Simulation summary

Q: What does LDA give for Rb2Sc2Bi2S (space group I4/mmm)?
A: The DOS within ~0.2 eV of E$_F$ is 0.266 states/eV per atom.